We ran rev-vdW-DF2 on Rh(CH2CHCH2)2 on the (100) surface of rhodium and found that its minimum Rh-Rh bond length between adsorbate and surface is 2.59 Å, its shortest C-Rh distance (adsorbate C, surface Rh) is 2.11 Å, its shortest H-Rh distance (adsorbate H, surface Rh) is 1.95 Å, its C–H bond distance in the adsorbate is 1.15 Å, its max. Rh-C bond length (adsorbate) is 2.40 Å and its length of the longest C-C bond within the adsorbed species is 1.47 Å.